Simulation summary

At the r2SCAN+SOC level, La2CoNiO6 in R-3 (+3.6% shear strain between [11-20] and [1-100]) shows a net magnetic moment μ of 0.30 μ_B/atom.
According to HSE, Fr2MoCuI6 in Fm-3m (remark: not the ground state) has a net magnetic moment μ of 0.30 μ_B/atom.